DFT results

With r2SCAN, we obtain for monoclinic CaTi₈O₆ (space group P2/m) a mean atomic volume of 12.8 A^3/atom.
With r²SCAN+rVV10, we obtain for tetragonal LiIn₅Se₄S₄ (space group P-42m) a bulk elastic modulus of 34 GPa.